DFT results

formula; space group; functional; remark; bulk modulus K [GPa]; lab value
Hf2InAlC; P4/mmm; PBEsol; -; 144; -
MnGe4; Im-3m; PET-OMat-S (machine-learned potential); -; 46; -
In4AlPAs4; Imm2; SOGGA11; -; 61; -
Ba3CaFe2O9; P-3m1; PBEsol; not the ground state; 123; -
LaRhH6; R-3m; PBEsol; -; 72; -
NaInGa2S4; I4/m; PET-OMat-S (machine-learned potential); -; 28; -
V2CGa; R-3m; PBEsol; -; 183; -
Pt3ZnGa2; P4/mmm; PET-OMat-S (machine-learned potential); -; 165; -
Hf3CN2; Immm; PET-OMat-S (machine-learned potential); -; 248; -
K5AgO2Po; P4/mmm; LDA; -; 27; -
Ir3In; Pm-3m; LDA; -; 293; -
SrCoCu2O4; P4/mmm; PBEsol; -; 91; -
RbSnH; P21/m; PBEsol; -; 14; -
Rb2TeBr4; I4/mmm; PBEsol; -; 10; -
SrAuGe3; I4mm; HSE06; -; 72; -
HfZrSnN; P-6m2; MACE-MPA-0 (machine-learned potential); -; 162; -
Zr2PtPdSi2; Pmn21; r2SCAN; -; 184; -
CdO; Fm-3m; PET-OMAD-S (machine-learned potential); -; 138; bulk modulus 140 GPa
TiGeO4; Pmc21; PBEsol; -; 22; -
Al5NAsP2Sb; Cm; SevenNet-l3i5 (machine-learned potential); -; 74; -
Zn4SSe2Te; Pmm2; Stillinger-Weber (force field); -; 83; -
AgAlP2Se5S; P1; SevenNet-0+D3(BJ) (machine-learned potential); -; 25; -
Ti5TaAu2; P-4m2; PBEsol; -; 165; -
Hf2AgCu; P4mm; PBEsol; -; 135; -